Calculated properties

r²SCAN+rVV10 predicts that a free-standing ZrO₂ slab (parent phase: polar orthorhombic Pca21, orientation: (101), cation layers: 8) (polar c axis, 1 O replaced by N on the positive surface and as many H⁺ adsorbed on the negative surface per 37 Å² cell) (remark: the same calculation in HSE06 missed its lab check; sensitive to the arrangement of H; the k-mesh can miss a band edge) has an ionisation energy from the bulk band edge (polarisation's positive face) of 6.47 eV and a bulk-referenced IP on the negative side of the polarization of 6.03 eV.

one-shot HSE06 on r²SCAN+rVV10 orbitals and geometries predicts that a free-standing (001) slab of nonpolar orthorhombic (Pbcn) HfO₂ with 5 cation layers (indexed with a = 4.9 Å, b = 5.7 Å, c = 5.2 Å, no adsorbates) (remark: this method missed its lab check; the k-mesh can miss a band edge) has an ionisation potential from the bulk valence band maximum averaged over the two faces of 8.42 eV.

r²SCAN+rVV10 predicts that a freestanding Hf₀.₅Zr₀.₅O₂ membrane with (001) faces and 6 cation layers, derived from the monoclinic P21/c polymorph (ordering: alternating Hf/Zr planes, biaxial strain: +3%, adsorbates: none) (remark: not checked against measurements; the k-mesh can miss a band edge) has an ionisation energy (mean of both faces) of 7.12 eV, an E_vac − E_CBM averaged over both faces of 3.05 eV and a calculated Eg (counting any surface states) of 4.06 eV.